First-principles data

| crystal | case | functional | remark | solute segregation energy, referenced to a substitutional site in bulk TiN (negative values favour segregation) [eV] |
|---|---|---|---|---|
| Cu substituting for Ti at the Σ13 (510)[001] symmetric tilt grain boundary in rock-salt TiN | Ti substitutional site, 0.5 Å off the boundary plane, 1 solute/0.91 nm² | r2SCAN | not checked against measurements | -0.68 |